Formula & Space group & Method & Result \\
\hline
CoFeTiZn & Pmmm & r²SCAN & 400–700 nm absorption cross section per volume of a sphere in water in the small-particle limit 11 μm²/μm³; 700–1350 nm absorption cross section per volume of a sphere in water in the small-particle limit 3.8 μm²/μm³ \\
Eu₄LuS₁₂Sn₃ & Pmc2₁ & r²SCAN & volume per atom 22.7 Å^3/atom \\